DFT results

Q: What does r2SCAN meta-GGA give for an O atom (bonded to 1 In and 2 Ga; 2.41 Å from the defect) at an O vacancy (charge +2; the missing O was bonded to 1 In, 2 Ga and 1 Zn; nearest metals In at 2.4 Å, Ga at 2.5 Å, Zn at 2.5 Å, Ga at 2.7 Å and Ga at 3.3 Å) in a-InGaZnO$_{4}$ at a low density of 5.53 g/cm³ (remark: such values missed their lab check; a learned potential made the glass)?
A: The quadrupole coupling C_Q of ¹⁷O is 6.47 MHz and the field-gradient asymmetry η is 0.31.